Computed values

thortveitite-type yttrium disilicate / PBE0 / static dielectric constant κ 8
Y5Bi4Te (I4/m) / Eliashberg theory (on r2SCAN's linear response, with PBEsol's spin-orbit correction) / linear specific heat coefficient γ_el (r2SCAN, incl. any SOC correction) 7.30 mJ/(mol K²) / r2SCAN superconducting critical temperature from the anisotropic Eliashberg equations with any spin–orbit coupling (SOC) correction applied 0.0 K / electron-phonon coupling parameter λ_el-ph 0.18 / superconducting T_c within the isotropic approximation to Eliashberg theory 0.0 K / λ⟨ω²⟩ (r2SCAN, with any SOC correction) 39 meV² / α²F-weighted log-average phonon energy from r2SCAN, including any correction for SOC 13.1 meV
Zr4NbC4 (I4/m) / DFT-r2SCAN / formation energy per atom -0.9 eV atom⁻¹
tetragonal Zr2Au2In (P4/mbm) / DFT-r2SCAN / calculated band gap 0.0 eV
trigonal CoCu3Al6 (P3m1), (11-20) facet, spin-restricted / DFT-r2SCAN / WF 4.7 eV
hexagonal Hf5Si3N (P63/mcm), (11-22) facet / DFT-r2SCAN / surface energy σ 2.0 J m⁻²
cubic copper(I) tetracyanoborate (CuBC4N4) (P-43m) / rev-vdW-DF2 / formation energy per atom 0.2 eV atom⁻¹
rhombohedral RbYO2 (R-3m) / DFT-r2SCAN / a-axis lattice thermal conductivity at room temperature (r2SCAN, phonon BTE) 9.15 W/m·K / component of the lattice thermal conductivity tensor along b at room temperature (DFT-r2SCAN, BTE) 9.15 W/m·K / lattice thermal conductivity along the c axis at room temperature (BTE, r2SCAN) 4.78 W/m·K / thermal-conductivity-weighted median phonon mean free path at room temperature from r2SCAN BTE calculations 14.7 nm / mean κ_lat at room temperature with no phonon–isotope scattering (r2SCAN phonon BTE) 7.75 W/m·K / four-phonon scattering rate of heat-carrying phonons normalized to their total rate at room temperature (Boltzmann equation, r2SCAN functional) 13.1 %
monoclinic CaLaGa3OS6 (P21) / DFT-r2SCAN / optical dielectric constant calculated with r2SCAN 5.12
orthorhombic Y4Co3Cu (Pmm2) / DFT-PBEsol (remark: the magnetic order is undecided) / largest local moment 0.78 Bohr magnetons / μ_0M 0.00 T / unsigned degree of spin polarisation at E_F 0.00 % / FM stabilisation energy against the most favourable competing order -3 meV per magnetic atom
tetragonal Hf4NiP (I422) / DFT-r2SCAN / shear elastic modulus 53 GPa / E 143 GPa
orthorhombic CaZnO2 (Pmc21) / G0W0 with spin-orbit coupling / calculated band gap 4.1 eV